Simulation summary

Within HSE06, CaFeNiSi2 (I-4m2) (-1% biaxial strain in the (001) plane) is found to have a calculated energy gap of 0.00 eV.
Ba2CuO2F2 (I4/mmm) (at 2 GPa) was studied in PBEsol, where its calculated energy gap equals 0.00 eV.